DFT results

Formula	Symmetry	Theory	Remark	min. optical phonon freq. at Γ (imag. as negative) [cm-1]
Ti2Pd2Sn	R-3m	DFT-PBEsol	-	95.60
CoPtNi3	R3m	PET-OMat-S (machine-learned potential)	-	64.68
Sc₂Fe₃Cu	P6₃/mmc	MACE-MPA-0 (machine-learned potential)	-	100.9
La₄PdAg₃	P4/mmm	DFT-PBEsol	-	27.62
CaRuCoSi₂	I4̄m2	DFT-PBEsol	-	189.3
Mg₂Sn₂GeO₈	C2/m	MACE-MPA-0 (machine-learned potential)	-	71.88
Hf2Ni2Ga	P4/mbm	DFT-PBEsol	-	76.35
Cs2VOF5	I4mm	PET-OMAD-S (machine-learned potential)	-	56.77
Cs₂LiFeCl₆	Fm3̄m	PET-OMat-S (machine-learned potential)	not the ground state	-110.1
Ti₄GaC₂As	P6̄m2	SevenNet-0 (machine-learned potential)	-	83.43
Fe₁₁Si	Cmmm	DFT-r2SCAN	doubtful	123.2
ordered CdS₀.₂₅Se₀.₅Te₀.₂₅	I4̄2m	PET-OMAD-S (machine-learned potential)	-	38.25
ordered Ga₀.₂Al₀.₈P₀.₄As₀.₆	I4̄m2	DFT-PBEsol	-	71.75
Zr₄AgZn	P4/mmm	MACE-MPA-0 (machine-learned potential)	-	74.29
Bi₂Si₂O₇	C2/m	DFT-PBEsol	-	58.65
Zr₄FeAg	P4/mcc	EAM (force field)	doubtful: it relaxed to a cell whose proportions differ from the given one's by over 8%	71.80
Y₅N	R3̄m	DFT-PBEsol	-	33.47
Nb₂Sn₃	Cmce	PET-OMat-S (machine-learned potential)	-	49.68
Ta₂IrAl₃	P6₃/mmc	DFT-PBEsol	-	54.78
MnCu₂Ga	Fm3̄m	SevenNet-l3i5 (machine-learned potential)	-	133.1
ordered InP₀.₂₅Sb₀.₇₅	R3m	DFT-PBEsol	-	27.99
Hf₄GeC₂Bi	P6̄m2	PET-OMAD-S (machine-learned potential)	-	50.35
Au₂SnSb	R3m	MACE-MPA-0 (machine-learned potential)	-	50.87
Al₂NP	Pmc2₁	PET-OMAD-S+D3(BJ) (machine-learned potential)	-	119.4
AcGaF₆	R3̄m	PET-MAD-S 1.6 (machine-learned potential)	-	36.19
Mn2Zn5	C2/c	PET-OMat-S (machine-learned potential)	not the ground state	84.19
BaSn2Te3	Pmc21	PET-MAD-S 1.6 (machine-learned potential)	-	20.04
Co2Pd2Ni5	C2/m	EAM (force field)	-	123.4
GaGeSe	R3̄m	DFT (LDA)	-	44.79
Ti6Ir5	Cmmm	DFT-PBEsol	-	70.55
Ti5Fe4Ga	P4/mmm	DFT-PBEsol	-	67.48
BaAuIn₂Ge	I4mm	PET-OMAD-S (machine-learned potential)	-	54.75